First-principles data

## a 3-layer stack of BN in Ab Ca Ab stacking, sites lettered from the bottom, anions in capitals
r²SCAN+rVV10 results
spacing between the facing atomic planes of layers 1 and 2 (from the bottom): 3.278 Å
spacing between the facing atomic planes of layers 2 and 3 (from the bottom): 3.278 Å

## β-phase Si3N4 (0001) surface with areal densities of 6.0 NH2/nm² and 6.0 NH/nm², band of the Hf-O stretch of O bonded to C and Hf (mixed with the torsion of NH2 bonded to Si; one mode per cell) at the reacting site after the step N-H* + Hf(MeCp)2Me(OMe) → N-Hf(MeCp)2(OMe)* + CH4, computational cell 1.5 nm² in area
GGA-PBEsol results
remark: the product may have lower forms
mean length of the stretching bonds: 1.962 Å

## a-InGaZnO4 at a low density of 4.75 g/cm³, O atom (of those within 4 Å) whose 1s level changes most at an O vacancy (charge +2)
LAK ΔSCF on r²SCAN geometries results
remark: not checked against measurements; a learned potential made the glass; some sites aren't minima in HSE06; some sites include a lasting rearrangement of the glass
scatter (1σ) of the core-level O 1s binding-energy shift (over 31 sites): 0.37 eV

## amorphous SiO2, one NO molecule, at one cell's lowest site, centred 2.96 Å from the nearest atom of the undisturbed glass, closest contact N to O 2.77 Å
r²SCAN on r²SCAN+rVV10 geometries results
remark: not checked against measurements; a learned potential made the glass; the search can miss sites where the gas takes an electron or reacts
solution energy (from the free gas, negative if bound): -0.12 eV

## Cu (Fm-3m), cleavage through a sheet of Nb on Cu sites in the (111) plane, 4.52 Nb per nm² or 1 per 4 primitive cells of the plane, neutral cell, cut between atomic planes 2.06 Å apart
r²SCAN results
traction (at a rigid opening of 0.25 Å): 18.1 GPa
traction (at a rigid opening of 0.45 Å): 22.0 GPa
traction (at a rigid opening of 0.5 Å): 22.0 GPa
traction (at a rigid opening of 0.65 Å): 21.2 GPa
traction (at a rigid opening of 0.9 Å): 18.0 GPa
traction (at a rigid opening of 1.4 Å): 10.6 GPa

## [VCl(H2O)5]⁺ in aqueous solution, octahedral, S = 3/2
ωB97M-V/SMD//B3LYP-D4 with 12 explicit outer waters results
total intrinsic atomic orbital charge on the outer waters: 0.39 e

## an isolated pair of neutral Ni and Sr atoms, lowest electronic state found, relative to the separate atoms
scalar-relativistic MP2 results
remark: not checked against measurements; far from CCSD(T), as second order isn't enough
interaction energy (1.3 Å apart): 21.24 eV
interaction energy (1.4 Å apart): 11.26 eV
interaction energy (1.5 Å apart): 5.071 eV
interaction energy (1.6 Å apart): 1.345 eV
interaction energy (1.8 Å apart): -2.022 eV
interaction energy (2 Å apart): -2.955 eV

## amorphous Al2O3 with 7.2 OH per nm², reaction O-H* + SiH3(nBu) → O-SiH2(nBu)* + H2 (SiH3(nBu) = butylsilane), 1.11 nm² cell, gas at 10 Pa
transition-state theory on r²SCAN+rVV10 results
remark: this method missed its lab check on sticking probabilities; a higher saddle may lie on the way; one patch of a glass that a learned potential made; the slab has a lower form
log10 of the reverse rate constant in s⁻¹ (250 °C): -1.7
log10 of the reaction probability per collision (250 °C): -6.8

## the reaction Ta(CH3O)(NH3)* → Ta(CH3OH)(NH2)* on N-terminated ε-TaN(10-11)
rev-vdW-DF2 results
remark: this method puts whole depositions too far uphill
reaction energy (each species adsorbed separately): 0.57 eV

## an extra Ru atom in silicon-rich hydrogenated amorphous silicon nitride (SiN:H) with 13% H, charge -1, Fermi level at mid-gap, mean over cells' lowest sites
HSE06 on r²SCAN geometries results
remark: not checked against measurements; the glass is a bond-switching model
solution energy (against a free Ru atom): -3.95 eV

## OH⁻ attack on Zn(OH)(H2O)2–OGa(OH)2(H2O) with Zn–O bond rupture in water (molecular model of indium, gallium, zinc or tin oxides such as IGZO or ITO), 3 additional explicit water molecules, 1 M etchant, hydrolysis
B3LYP-D4/C-PCM results
remark: this method missed its lab check; the metal has fewer neighbors than in many solids, so may react far more easily than its film; the metal may hold too few waters; ωB97M-V's barriers on metals are below measured ones; forms with a further bridge, which can be much lower, were left out
Gibbs energy rise at 25 °C (between the two points that set ωB97M-V's barrier): 36.2 kJ/mol

## N2H4/Ru(0001) with 1.3 EtCp nm⁻² preadsorbed, slab area 1.59 × 10⁻¹⁴ cm² per cell
rev-vdW-DF2 results
shortest bond from adsorbate N to surface Ru: 2.19 Å
N-H bond length within the adsorbate: 1.03 Å
N-N bond length within the adsorbate: 1.48 Å

## lone Ti adatom on suspended monolayer graphene with a Stone-Wales defect
HSE06+rVV10 on r²SCAN+rVV10 geometries results
remark: the same calculation in r2SCAN+rVV10 missed its lab check
binding energy (at its deepest site, against the free atom, positive if bound): 2.47 eV
energy relative to the free atom (at the transition state for passing through): 1.11 eV
energy relative to an adatom on the pristine sheet (at its deepest site): -1.13 eV
energy relative to an adatom on the pristine sheet (at the transition state for passing through): 2.45 eV

## In-Ga-Zn oxide (amorphous, 1:1:2 metal atomic ratio), O atom (bonded to 4 Zn; 2.43 Å from the defect) at an O vacancy (charge +2; the missing O was bonded to 1 In, 1 Ga and 2 Zn; nearest metals Zn at 1.8 Å, In at 2.3 Å, Zn at 2.5 Å, Zn at 3.0 Å and Ga at 3.1 Å)
r²SCAN results
remark: such values missed their lab check; a learned potential made the glass; includes a lasting rearrangement of the glass
quadrupole coupling C_Q of ¹⁷O: 2.78 MHz
field-gradient asymmetry η: 0.76

## aqueous Si–Si bond cleavage in Si(OH)3-SiH3 (a cluster model of silicon) by H2O with the assistance of HF, associative attack at 1 molar etchant, with 3 more water molecules included explicitly
ωB97M-V/SMD//B3LYP-D4 results
remark: this method missed its lab check; in ωB97M-V/SMD it lies below a neighboring minimum, so is no barrier from that side
Gibbs energy of the first transition state relative to the separated reactants (Si-O forms, 25 °C): 65.8 kJ/mol

## amorphous oxide of Ga and Zn in the atomic ratio 5:1, O atom (neighbours Ga at 1.89 Å (which has 3 O), Ga at 1.96 Å (4 O), Ga at 2.06 Å (4 O), Zn at 2.19 Å (5 O); 5.29 Å from the defect) at an O vacancy holding one H (charge 0; as H on metal; the missing O was bonded to 2 Ga and 2 Zn; nearest metals Zn at 1.8 Å, Ga at 1.9 Å, Zn at 2.2 Å, Ga at 2.3 Å and Ga at 3.2 Å)
r²SCAN results
remark: not checked against measurements; a learned potential made the glass; this form is never the stable one in HSE06
isotropic ¹⁷O hyperfine coupling: -51.3 MHz
principal ¹⁷O hyperfine value (smallest in size): -37.8 MHz
principal ¹⁷O hyperfine value (middle in size): -38.1 MHz
principal ¹⁷O hyperfine value (largest in size): -77.9 MHz